DFT results

| Formula | System | Method | Remark | Isotropic ⁶⁹Ga hyperfine coupling a [MHz] | Axial ⁶⁹Ga hyperfine coupling b (A∥ = a + 2b) [MHz] |
|---|---|---|---|---|---|
| GaN | (Li_{Ga} + Fe_{Ga}) complex, charge -1, spin 3, about Cs symmetry, nucleus: Ga with 4 N at 1.90 to 1.98 Å, 3.15 Å from the atom with the most spin, mean of 2 alike | DD-PBE0 on HSE06 geometries | a state with opposed spins is lower; not HSE06's ground state; the isotropic part lacks core polarization | 12.7 | 1.31 |